We ran r²SCAN+rVV10//rev-vdW-DF2 on MoO₂(NH)Br adsorbed on the Mo/N-terminated (001) surface of β-Mo₂N (remark: the same calculation in rev-vdW-DF2 missed its lab check; the program warned about an electronic state) and found that its formation energy relative to Mo(s), HBr(g), NH₃(g), H₂O(g) and H₂(g) is -5.02 eV.